According to PBEsol, Rh5Cd (P4/mmm) (+2.4% uniaxial strain along [110]) (remark: without LO-TO splitting) has a highest zone-center phonon frequency of 236 cm-1. At the r²SCAN level, monoclinic Bi$_2$Ag$_2$RbNaK$_2$ (Pm) shows a mean distance from K to its 15 nearest neighbours of 3.932 Å and a mean distance from Na to its 15 nearest neighbours of 3.943 Å. According to PBEsol, tetragonal Cu$_2$RhMo (P4/mmm) has a volume of 13.0 Å³/atom. At the PBEsol level, YInGa2N4 (I-4) (-2.4% biaxial strain in the (001) plane) shows a lowest optical phonon at the zone centre (negative if imaginary) of 139.4 cm⁻¹, a mean electronic relative permittivity of 6.948, a long-wavelength refractive index (mean over directions) of 2.636 and a birefringence (extraordinary less ordinary index) of -0.027. At the r2SCAN+D3(BJ) level, orthorhombic copper(II) telluride (+1.5% biaxial strain in the (001) plane) (remark: without LO-TO splitting) shows a highest zone-center phonon frequency of 199 cm-1. At the mBEEF level, tetragonal CuK$_4$CsO$_2$Se (P4/mmm) (-1.5% uniaxial strain along [001]) shows a volume of 29.8 Å³/atom. According to PBEsol, hexagonal AlAg$_2$Y (P6$_3$/mmc) has a formation energy of -0.37 eV/atom. At the r2SCAN-L level, rhombohedral AlBP$_2$ (R3m) (at 4.5 GPa) shows a theoretical band gap of 0.72 eV.